Calculated properties

At the r2SCAN level, the Bi_Sb defect in Y₄SiSb₂ (I-42d) (substituted fraction x = 1/8) shows a ΔE_sub of 0.62 eV.

At the SevenNet-l3i5 (machine-learned potential) level, the P_S defect (3-fold site) in AgPbAsS₃ (P2₁/c) (substituted fraction x = 1/12) shows a ΔE_sub of 0.82 eV.

According to PET-OMat-S+D3(BJ) (machine-learned potential), Li substituting for Hg in CdHgTe2 (P3121) (1 in 9) has a ΔE_sub of -0.94 eV.

At the PET-OMat-S (machine-learned potential) level, the Fe_Mo defect (site 3 of 3) in TaMo₃Se₈ (Pm) (substituted fraction x = 1/6) (remark: doubtful: it includes the strain energy of another functional's geometry) shows a ΔE_sub of 1.55 eV.